Calculated properties

| compound | symmetry | system | measured | functional | calculated energy gap [eV] |
|---|---|---|---|---|---|
| BAl4AsSb4 | Imm2 | - | - | HSE06 hybrid DFT | 0.49 |
| montroydite (HgO) | Pnma | -0.8% uniaxial strain along [010] | unstrained HgO (Pnma): band gap = 2.2 eV | rev-vdW-DF2 | 1.00 |
| Bi2WO6 | C2/m | - | - | DD-RSH-CAM | 3.48 |
| intermetallic W2CoAg | Pmm2, no. 25 | under an applied pressure of 8 GPa | - | r2SCAN meta-GGA | 0.00 |
| GeF4 (tetrafluorogermane) | I-43m, no. 217 | - | - | DD-r²SCANH | 12.88 |
| intermetallic Mg4Sc5Ni | P4/mmm, no. 123 | under uniaxial strain of +2% in the [001] direction | - | HSE06 hybrid DFT | 0.00 |
| In3Ga2As3Sb2 | I-4m2 | -2.4% uniaxial strain along [100] | - | sX-LDA | 0.00 |
| Na3Sr3Sb2Bi | P-62m, no. 189 | - | - | HSE06 hybrid DFT | 1.21 |
| Cs3MoO3F3 | R3 | - | - | SCAN | 4.49 |
| Mg2BeCd3Te6 (magnesium beryllium cadmium telluride) | P3m1, no. 156 | - | - | TASK | 2.42 |
| intermetallic Co3Ni4 | C2/m, no. 12 | - | - | DFT-LDA | 0.00 |
| Bi2Mo2O7 | Fd-3m | - | - | HSE06 hybrid DFT | 0.00 |
| PtPdIn4 | P4/mmm | - | - | TM | 0.00 |
| S (elemental sulfur) | P3_221, no. 154 | +1.5% equibiaxial strain in (11-20) | unstrained S (orthorhombic, Fddd): band gap = 2.6 eV | GW (G₀W₀@r²SCAN) | 3.95 |
| SrZrTi2O7 (strontium zirconium titanium oxide) | C2, no. 5 | with the lattice vectors of CaZrTi2O7 | - | HSE06 hybrid DFT | 5.49 |
| VW2Se4Te2 | P3m1, no. 156 | - | - | r²SCAN+rVV10 | 0.00 |